DFT results

- amorphous indium gallium zinc oxide with an atomic ratio of In:Ga:Zn = 1:4:1, O atom (bonded to 1 In, 2 Ga and 1 Zn; 3.25 Å from the defect) at an O vacancy holding one H (charge -1; as H on metal; the missing O was bonded to 3 Ga; nearest metals Ga at 1.5 Å, Ga at 2.1 Å, Ga at 2.4 Å, Ga at 3.7 Å and Ga at 3.8 Å): HSE06 on r2SCAN geometries (remark: such values missed their lab check; a learned potential made the glass; metals trap two of the electrons, and in HSE06 such forms are almost never as stable as charge +1) ¹⁷O quadrupole coupling constant (C_Q) 3.20 MHz
- amorphous oxide of In and Zn in the atomic ratio 1:5, O atom (bonded to 4 Zn at 1.91 to 1.98 Å), defect-free, quenched sample 3: HSE06 on r2SCAN geometries (remark: such values missed their lab check; a learned potential made the glass) ¹⁷O quadrupole coupling constant (C_Q) 1.65 MHz
- amorphous InGaZnO<sub>4</sub> quenched at 3 K/ps, O atom (bonded to 4 In at 2.10 to 2.27 Å), defect-free, quenched sample 6: DFT (r2SCAN) (remark: such values missed their lab check; a learned potential made the glass) ¹⁷O quadrupole coupling constant (C_Q) 0.94 MHz, η (EFG) 0.51
- amorphous oxide of Ga and Zn in the atomic ratio 2:1, O atom (neighbours Ga at 1.85 Å (which has 4 O), Ga at 1.91 Å (5 O), Ga at 2.00 Å (4 O); 2.62 Å from the defect) at interstitial H (charge -1; as H on metal; nearest metals Ga at 1.6 Å, Ga at 2.5 Å, Ga at 2.9 Å, Ga at 3.0 Å and Ga at 3.2 Å): HSE06 on r2SCAN geometries (remark: such values missed their lab check; a learned potential made the glass; usually not the lowest form at this charge; the sign means little, as η is near 1) ¹⁷O quadrupole coupling constant (C_Q) -4.83 MHz, η (EFG) 1
- amorphous indium gallium zinc oxide with an atomic ratio of In:Ga:Zn = 3:2:1, O atom (bonded to 1 In, 1 Ga and 2 Zn at 1.91 to 2.22 Å), defect-free, quenched sample 4: HSE06 on r2SCAN geometries (remark: such values missed their lab check; a learned potential made the glass) ¹⁷O quadrupole coupling constant (C_Q) 4.03 MHz
- amorphous indium gallium zinc oxide with an atomic ratio of In:Ga:Zn = 2:3:1, O atom (bonded to 4 In at 2.11 to 2.33 Å), defect-free, quenched sample 7: HSE06 on r2SCAN geometries (remark: such values missed their lab check; a learned potential made the glass) ¹⁷O quadrupole coupling constant (C_Q) -1.72 MHz
- amorphous In-Ga-Zn oxide (In:Ga:Zn = 3:1:1), O atom (bonded to 3 In and 1 Zn; 3.08 Å from the defect) at an O vacancy (charge +2; the missing O was bonded to 3 In; nearest metals In at 2.2 Å, In at 2.5 Å, In at 3.1 Å, Ga at 3.5 Å and In at 3.5 Å): HSE06 on r2SCAN geometries (remark: such values missed their lab check; a learned potential made the glass) ¹⁷O quadrupole coupling constant (C_Q) 2.15 MHz
- amorphous oxide of In and Zn in the atomic ratio 1:1, O atom (bonded to 2 In and 2 Zn at 1.98 to 2.23 Å), defect-free, quenched sample 5: HSE06 on r2SCAN geometries (remark: such values missed their lab check; a learned potential made the glass) ¹⁷O quadrupole coupling constant (C_Q) -2.31 MHz
- amorphous oxide of In and Ga in the atomic ratio 1:2, O atom (bonded to 2 In and 1 Ga; 2.75 Å from the defect) at an O vacancy holding one H (charge +1; as H on metal; the missing O was bonded to 1 In and 2 Ga; nearest metals Ga at 1.9 Å, In at 2.3 Å, Ga at 2.5 Å, Ga at 2.8 Å and Ga at 3.5 Å): LAK on r2SCAN geometries (remark: such values missed their lab check; a learned potential made the glass; the sign means little, as η is near 1) ¹⁷O quadrupole coupling constant (C_Q) 3.97 MHz
- amorphous In-Ga-Zn oxide (In:Ga:Zn = 1:1:2), O atom (bonded to 1 In and 2 Zn; 3.26 Å from the defect) at interstitial H (charge -1; as a hydroxyl; nearest metals Zn at 2.2 Å, In at 2.4 Å, Zn at 2.4 Å, Zn at 2.7 Å and Zn at 3.0 Å): LAK on r2SCAN geometries (remark: such values missed their lab check; a learned potential made the glass; it may ionize in a larger cell; metals trap two of the electrons, and in HSE06 such forms are almost never as stable as charge +1) ¹⁷O quadrupole coupling constant (C_Q) 4.52 MHz
- amorphous oxide of In and Ga in the atomic ratio 1:1, O atom (bonded to 2 In and 1 Ga; 2.82 Å from the defect) at an O vacancy holding one H (charge -1; as H on metal; the missing O was bonded to 3 In and 1 Ga; nearest metals Ga at 1.7 Å, In at 2.0 Å, In at 2.4 Å, In at 2.7 Å and In at 2.9 Å): LAK on r2SCAN geometries (remark: such values missed their lab check; a learned potential made the glass; the structure isn't a minimum in HSE06; it may ionize in a larger cell; metals trap two of the electrons, and in HSE06 such forms are almost never as stable as charge +1) ¹⁷O quadrupole coupling constant (C_Q) 4.62 MHz
- amorphous In-Ga-Zn oxide (In:Ga:Zn = 4:1:1), O atom (bonded to 1 In, 1 Ga and 1 Zn; 2.80 Å from the defect) at an O vacancy holding two H (charge +2; as one H on metal and a hydroxyl; the missing O was bonded to 4 In; nearest metals In at 2.1 Å, In at 2.3 Å, In at 2.5 Å, In at 2.6 Å and Ga at 3.3 Å): HSE06 on r2SCAN geometries (remark: such values missed their lab check; a learned potential made the glass) ¹⁷O quadrupole coupling constant (C_Q) 4.78 MHz